At the r2SCAN level, MnFeCo2 (space group #225) shows a ρ of 8.26 g/cm³, a formation energy ΔE_cp relative to the most competing phases of 19 meV per atom, an E_coh per atom of 4.54 eV atom⁻¹ and a density of states at the Fermi level of 0.39 per eV per atom.
According to r2SCAN+U, SrCuF4 (space group #140) has a ρ of 4.45 g/cm³ and a formation energy ΔE_cp relative to the most competing phases of -9 meV per atom.
At the r2SCAN level, Sr3AgSn12O16 (space group P1) shows a ρ of 5.67 g/cm³, a formation energy ΔE_cp relative to the most competing phases of 141 meV per atom, an E_coh per atom of 4.54 eV atom⁻¹ and a density of states at the Fermi level of 0.21 per eV per atom.
According to r2SCAN+rVV10, HfGeSe3 (space group #148) has a ρ of 6.53 g/cm³, a formation energy ΔE_cp relative to the most competing phases of 130 meV per atom and an E_coh per atom of 4.67 eV atom⁻¹.